First-principles data

| Compound | Symmetry | Method | Result |
|---|---|---|---|
| InB4PSb4 | I-4 | PET-MAD-S 1.6 (machine-learned potential) | lowest optical phonon frequency at Γ (imaginary shown as negative) 85.18 cm^-1 |
| cobalt indium germanide (Co3In2Ge2) | Immm, no. 71 | r2SCAN+rVV10 | density of states within about 0.2 eV of the Fermi energy 0.537 states/eV per atom |